Simulation summary

Formula & Case & Method & Remark & Absolute IR intensity A per cell (E-field perpendicular to the surface) [km/mol] \\
\hline
α-quartz SiO2(10-10) with 7.6 vicinal silanols per nm² & band of the O-H stretch of weakly hydrogen-bonded OH bonded to Si (5 modes per cell), A_cell = 1.3 nm² & r2SCAN+rVV10 & not checked against measurements & 45 \\
H-terminated Si(001)-(2×1) & band of the bend of SiH bonded to B and two Si (mixed with the rock of BH2 bonded to two Si; the higher in wavenumber of 2 such; one mode per cell) at the reacting site after the step BH3(g) + H* → BH2* + H2(g) (at a surface Si atom), A_cell = 2.4 nm² & GGA-PBEsol & not checked against measurements; the product may have lower forms & 0.1 \\